Computed values

O dangling bond (backed by one Si) with added H near the interface of amorphous SiO2 on monolayer MoS2, 0.5 Å into the a-SiO₂ from interface 1 by r2SCAN+rVV10 (remark: one site in one model; includes a wider rearrangement of the stack; the defect moves or rebonds away from this site; a lower structure may be missing; the same calculation in HSE06 missed its lab check) → binding energy (positive if bound) relative to interstitial H 5.1 Å into the amorphous SiO2 (Fermi level at the VBM of monolayer MoS2) 2.01 eV